DFT results

| formula | symmetry | case | method | remark | result |
|---|---|---|---|---|---|
| ZrSnS3Se | C2/m, monoclinic | - | B3PW91 | - | calculated widest DOS gap near the Fermi level EF 1.096 eV; calculated E_LUMO − E_HOMO 1.096 eV |
| V2Se3 | P-1, triclinic | (010) surface plane, slab thickness = 13.2 Å | r2SCAN | not the ground state | total magnetic moment per atom 0.80 μB per atom |
| Cu9CoSb2 | P-3m1, trigonal | - | TM | doubtful: it includes the strain energy of another functional's geometry | formation enthalpy 0.12 eV per atom |
| Sc8Te | P-62m, hexagonal | - | r²SCAN+SOC | - | mean density of states in a window of roughly ±0.4 eV centred on EF 1.036 states/eV per atom |
| Mg4NbRh5 | P4/mmm, tetragonal | Zr-on-Nb substitution, substituted fraction x = 1/4 | PBEsol | - | mean density of states in a window of roughly ±0.4 eV centred on EF 0.586 states/eV per atom |
| CsK2At3 | P-3m1 | (10-10) surface, 13.5 Å film | r²SCAN+rVV10 | - | calculated lowest direct band-gap energy E_dir 2.596 eV |
| PbSnSSe | P21/m | (010) surface, 8.4 Å film | LDA | - | ionization potential (IP) 4.95 eV |
| W3GeSi5 | I4mm, tetragonal | (110) surface plane, slab thickness = 4.6 Å | PBEsol | - | mean density of states in a window of roughly ±0.2 eV centred on EF 0.796 states/eV per atom |
| Ta4Mo3 | C2/m, monoclinic | (100) surface plane, slab thickness = 10.1 Å | PBEsol | - | mean density of states in a window of roughly ±0.2 eV centred on EF 0.855 states/eV per atom |
| Ga4BNP4 | Cm, monoclinic | (010) surface plane, slab thickness = 5.4 Å | HSE06 | - | electron affinity 4.75 eV |
| Sr2NiCuP2 | P-6m2, hexagonal | (11-20) surface plane, slab thickness = 9.9 Å | AM05 | doubtful: it includes the strain energy of another functional's geometry | specific surface energy 1.16 J/m2 |
| Ba2ZnIn | Fm-3m, cubic | (110) surface plane, slab thickness = 11.6 Å | HSE06 | - | work function φ 2.59 eV |